crystal  space group  system  method  remark  volume [Å³/atom]
Cr2Al  P-3m1  spins up-up-down  GGA-PBEsol  -  12.0
HfNi2Ru4Zn  Amm2  -0.75% biaxial strain in the (001) plane  r²SCAN+rVV10  -  13.4
SrSbS4  P-1  -  WC  -  24.9
Cd2TeCl2  P-3m1  -  rev-vdW-DF2  -  26.5
Hg2Ga3AlIn2  Immm  -  r²SCAN  -  22.1
Ba2SnTiO6  Fm-3m  -  GGA-PBEsol  -  13.3
ErLi2Au3  P4/mmm  -  r²SCAN  not the ground state  17.9
In2SnCl4  C2/m  -  PET-OMat-S (machine-learned potential)  -  35.7
La4Sc4Ge4CN  Cmmm  +1.6% uniaxial strain along [100]  r²SCAN  -  22.9
Li2HgSnS2Se2  Fmm2  -  PET-MAD-S 1.6 (machine-learned potential)  -  24.6
BaLa2Co  R-3m  -  HSE  -  38.1
Fe2Pt2PdNi  P4mm  -  SCAN+rVV10  -  13.1